Calculated properties

Task: estimate the DFT-r2SCAN result for the Pt$_{3}$Co$_{7}$(110) surface (C2/m, no. 12) (14.0 Å film).
Answer: net spin moment 1.52 μ_B/atom

Task: estimate the DFT-PBEsol result for a neutral Ta vacancy in Ta$_{2}$Ti$_{8}$C$_{5}$ (P$\bar{1}$, no. 2) (30-atom cell).
Answer: density of states N(E) averaged over approximately E$_{F}$ ± 0.4 eV 0.610 states/eV per atom

Task: estimate the DFT-HSE06 result for a neutral Al interstitial in LaIr2Al3 (P6/mmm) (36-atom cell).
Answer: density of states N(E) averaged over approximately E$_{F}$ ± 0.4 eV 0.362 states/eV per atom

Q: What does DFT-HSE06 give for CuZrP2 (P4/nmm)?
A: The density of states N(E) averaged over approximately E$_{F}$ ± 0.4 eV is 0.233 states/eV per atom.

Q: What does DFT-PBEsol give for InPt$_{4}$NiFe$_{2}$ (Fmmm, no. 69)?
A: The calculated band gap is 0.00 eV.

Task: estimate the r²SCAN+SOC result for the (100) surface of Mg2Pd (I4/mcm) (12.6 Å film) (remark: doubtful: it includes the strain energy of another functional's geometry).
Answer: surface formation energy 1.32 J/m2

Q: What does PBEsol+DMFT give for the ZnPt$_{2}$Fe(110) surface (P4/mmm, no. 123) (3.9 Å film)?
A: The largest screened d-shell local moment in the paramagnetic phase is 2.884 μB and the maximum equal-time d-shell moment is 3.014 μB.

Task: estimate the DFT (LDA) result for Ta$_{5}$Se$_{2}$ (I4/mmm, no. 139).
Answer: density of states N(E) averaged over approximately E$_{F}$ ± 0.2 eV 0.634 states/eV per atom